Pt6Cu2In in P42/mnm / r²SCAN / avg. Bader charge (Pt) -0.30 e / avg. Bader charge (Cu) 0.39 e / avg. Bader charge (In) 1.04 e
Sr2Pt2Zn15 in R-3m / r²SCAN / avg. Bader charge (Sr) 1.33 e / avg. Bader charge (Pt) -0.98 e / avg. Bader charge (Zn) -0.05 e
PbCoHBP2O9 in P-1 / r2SCAN+U / avg. Bader charge (Pb) 1.54 e / avg. Bader charge (Co) 1.50 e / avg. Bader charge (H) 0.61 e / avg. Bader charge (B) 2.46 e / avg. Bader charge (P) 3.88 e / avg. Bader charge (O) -1.54 e
C14H12F12I2N2 in P-1 / r2SCAN+rVV10 / avg. Bader charge (C) 0.69 e / avg. Bader charge (H) 0.04 e / avg. Bader charge (N) -1.34 e / avg. Bader charge (I) 0.24 e / avg. Bader charge (F) -0.67 e
TiP2O7 in Pa-3 / r²SCAN / avg. Bader charge (Ti) 2.51 e / avg. Bader charge (P) 3.94 e / avg. Bader charge (O) -1.48 e
Ba2CdThS5 in Cmc21 / r2SCAN+rVV10 / avg. Bader charge (Ba) 1.49 e / avg. Bader charge (Cd) 0.88 e / avg. Bader charge (Th) 2.35 e / avg. Bader charge (S) -1.24 e
Y5Ge2Sb in I4/mcm / r²SCAN / avg. Bader charge (Y) 1.38 e / avg. Bader charge (Ge) -2.18 e / avg. Bader charge (Sb) -2.20 e
Ti2MnCo5B2 in P4/mbm / r²SCAN / avg. Bader charge (Ti) 1.52 e / avg. Bader charge (Mn) 0.42 e / avg. Bader charge (Co) -0.47 e / avg. Bader charge (B) -0.56 e
BaCa(SeO4)2 in R-3 / r²SCAN / avg. Bader charge (Ba) 1.70 e / avg. Bader charge (Ca) 1.68 e / avg. Bader charge (Se) 2.95 e / avg. Bader charge (O) -1.16 e
Y4PdAg2Al in R-3m / r²SCAN / avg. Bader charge (Y) 1.56 e / avg. Bader charge (Pd) -1.98 e / avg. Bader charge (Ag) -1.47 e / avg. Bader charge (Al) -1.32 e
Pd2Pt8Al in Immm / r²SCAN / avg. Bader charge (Pd) 0.15 e / avg. Bader charge (Pt) -0.32 e / avg. Bader charge (Al) 2.27 e
Zn3SnF8 in Cm / r²SCAN / avg. Bader charge (Zn) 1.51 e / avg. Bader charge (Sn) 1.63 e / avg. Bader charge (F) -0.77 e